formula & space group & case & functional & remark & result \\
\hline
zinc-blende SnGe & - & under an applied pressure of 4.5 GPa & PBEsol & - & N(EF) 0.011 states/eV per atom \\
MoN & P6_3/mmc & - & r²SCAN & - & N(EF) 0.340 states/eV per atom \\
HfTiN2 & Pmmn & +2.4% shear strain between [010] and [001] & PBE & - & N(EF) 0.306 states/eV per atom; E_strain 1.679 meV per atom; σ_shear 2.098 GPa \\
NbTaC2 & R-3m & - & PBEsol & - & N(EF) 0.342 states/eV per atom; average electron speed at the Fermi level 8.190 10⁵ m/s \\
ReSTe & R3m & - & AM05 & - & N(EF) 0.917 states/eV per atom; average electron speed at the Fermi level 2.925 10⁵ m/s \\
SnPbGe2 & P-4m2 & uniaxially strained by -1% along [001] & PBE & doubtful: the k-mesh, or the interpolation on it, may be too coarse & N(EF) 0.103 states/eV per atom \\
CdGeS2 & I4/mcm & +2.25% uniaxial strain along [001] & LDA & - & N(EF) 0.366 states/eV per atom \\
Mg2HfNbO6 & P4/mmm & - & PBE & - & N(EF) 0.239 states/eV per atom \\
TiMoS4 & P-6m2 & under an applied pressure of 6 GPa & LDA+SOC & - & N(EF) 0.317 states/eV per atom \\
SbO2 & Fm-3m & under an applied pressure of 16 GPa & PBEsol & - & N(EF) 0.414 states/eV per atom; average electron speed at the Fermi level 4.416 10⁵ m/s \\
rutile NbO2 & P4_2/mnm & - & TPSS & - & N(EF) 0.515 states/eV per atom \\
RbYCr2O6 & P4/mmm & ε = -3.6% along [100], all other strain components zero & RPBE & - & N(EF) 0.410 states/eV per atom; spin polarization P close to the Fermi level 100 %; largest local magnetic moment (spin contribution) 1.874 Bohr magnetons \\